First-principles data

Compound & Space group & Method & Remark & E$_{g}$^dir − E$_{g}$ (DD-r2SCANH) [eV] \\
\hline
TbAgSe2 & P212121 & DD-r²SCANH & 4f levels left out & 0.00 \\
α-alumina & - & DD-r²SCANH & - & 0.00 \\